Computed values

ordered AlSb0.125As0.875 in F-43m, cubic, Na_Al, an ordered alloy, on the 16e site with 4 As neighbours at a mean 2.48 Å | HSE06 hybrid DFT | shortest Na–As bond length, q = -1: 2.69 Å | off-center displacement of Na (charge state -1): 0.15 Å | shortest Na–As bond length, q = -2: 2.66 Å | off-center displacement of Na (charge state -2): 0.02 Å